formula, symmetry, theory, volume [Å³/atom]
Ni₆Ge₂Sb, "P6̄2m, no. 189", DFT-r2SCAN, 12.6
NbV₅Ga₆, "P2/m, no. 10", DFT-r2SCAN, 14.7
Fe₆IrPt₅, "Immm, no. 71", DFT-r2SCAN, 13.8
Cs₂SrCd₂O₄, "C2/m, no. 12", DFT-r2SCAN, 21.3